First-principles data

At the HSE level, fluorite NpO2 shows a highest spin moment of any atom of 2.667 Bohr magnetons.